GGA-PBE predicts that Nb5VN6 in P-6m2, hexagonal (+1% biaxial strain in the (11-20) plane) has a lattice constant a of 2.975 Å, a lattice constant c of 16.64 Å, a density of 7.874 g/cm³, a mean distance to the nearest neighbour of 2.190 Å, a shortest distance from V to its first shell of neighbours of 2.130 Å and a longest distance from V to its first shell of neighbours of 2.152 Å. GGA-PBE predicts that Ti2N2O in Cmc21 has an energy of formation of -1.84 eV per atom. PET-OMAD-S+D3(BJ) (machine-learned potential) gives GaIn3Se3S in P3m1, trigonal (+6.75% shear strain between [1-100] and [0001]) an energy relative to the unstrained cell of 3.951 meV/atom and a shear stress of 0.222 GPa. LDA predicts that titanium(IV) oxide in Pca21, orthorhombic (at 7.5 GPa) has a theoretical band gap of 2.17 eV. In the lab, TiO2 (phase not stated) at ambient pressure shows a band gap of 3.03 eV (0 K). GGA-PBEsol predicts that MoW3O12 in P4/mmm, tetragonal (-2% uniaxial strain along [100]) has a theoretical smallest direct gap of 0.270 eV. RPBE predicts that ZnSnTe2 in R-3m, rhombohedral has an elastic constant C13 of 34.42 GPa, an elastic constant C33 of 72.87 GPa, an elastic constant C44 of 23.93 GPa, a Poisson's ratio (Hill average) of 0.320, a longitudinal speed of sound in a polycrystal of 3.401 km/s and a transverse speed of sound in a polycrystal of 1.751 km/s. GGA-PBEsol gives CrInO3 in Pnma, orthorhombic (remark: not the ground state) a net moment of 0.60 μB per atom. TPSS gives W3TaTi2 in P3m1, trigonal a density of states within about 0.2 eV of the Fermi level of 1.055 states/eV per atom. r²SCAN gives SnSiO4 in I41md (+1.2% biaxial strain in the (001) plane) a hole mass (harmonic mean over directions) of 1.470 m_e, an energy relative to the unstrained cell of 2.785 meV/atom and a mean in-plane stress, positive in tension of 4.120 GPa. PET-OMat-S (machine-learned potential) gives Mn2AuAl in Pmmm (+1.5% biaxial strain in the (001) plane) a volume of 15.1 Å³ per atom. MACE-MPA-0+D3(BJ) (machine-learned potential) gives Zr2BiCsO6 in P4/mmm, tetragonal a bulk modulus of 156 GPa. r²SCAN gives Si2C3 in I-4m2 (-2.4% uniaxial strain along [001]) a theoretical band gap of 1.54 eV.